{"formula": "zincblende gallium phosphide", "sg": "F-43m", "case": "Au-for-Ga substitution (Au(Ga)), charge -1, spin 1/2, about Cs symmetry, nucleus: Au with 4 P at 2.40 to 2.42 Å, part of the defect, 2.42 Å from the atom with the most spin", "xc": "DFT-HSE06", "remark": "transition-metal guests' couplings missed their lab check; the orbital term is left out, and may be large", "smallest-magnitude principal value of the ¹⁹⁷Au hyperfine tensor [MHz]": -19.0, "middle-magnitude ¹⁹⁷Au hyperfine A-tensor eigenvalue [MHz]": -60.6, "principal component of the ¹⁹⁷Au HFC tensor with the largest absolute value [MHz]": -69.9, "core-polarization term of ¹⁹⁷Au A_iso [MHz]": -24.1}